Calculated properties

compound; space group; functional; remark; Pugh's ratio B/G; longitudinal sound velocity v_L [km/s]; shear sound velocity [km/s]; mean sound speed [km/s]; Debye temperature (Θ_D) [K]; κ_L,min [W/mK]
Sr5CaMg6; Immm; r²SCAN; metallic, and in good metals electrons carry most of the heat; 1.66; 4.01; 2.32; 2.58; 232; 0.44
intermetallic MgZrZn6; Amm2; r²SCAN; metallic, and in good metals electrons carry most of the heat; 2.07; 4.73; 2.56; 2.86; 338; 0.87
Rb3InS3 (rubidium indium sulfide); C2/m; r2SCAN+rVV10; -; 2.62; 3.14; 1.58; 1.77; 164; 0.34
Zn2SiO5; Imm2; r²SCAN; -; 3.20; 6.29; 2.95; 3.32; 415; 1.2